## am-InGaZnO4, In atom (neighbours O at 2.10, 2.15, 2.18, 2.23, 2.24 and 2.34 Å; nearest metal Ga at 2.98 Å; 4.17 Å from the defect) at interstitial H (charge 0; as H on metal; nearest metals Zn at 1.7 Å, In at 1.9 Å, Ga at 2.8 Å, Zn at 2.8 Å and In at 2.9 Å)
DFT-r2SCAN results
remark: a learned potential made the glass; the structure isn't a minimum in HSE06; this method's Ga and In couplings were 30 to 70% too small in two measured radicals; the isotropic part lacks core polarization; this form is never the stable one in HSE06
¹¹⁵In isotropic hyperfine coupling constant: -37.2 MHz
¹¹⁵In A-tensor principal value (smallest by absolute value): -36.4 MHz
¹¹⁵In hyperfine coupling tensor principal component (intermediate in magnitude): -37.2 MHz
strongest principal hyperfine coupling to the indium-115 nucleus: -37.9 MHz